Computed values

SrSnF6 in Fm-3m, no. 225 by LAK (remark: doubtful: it includes the strain energy of another functional's geometry) → formation energy -3.42 eV/atom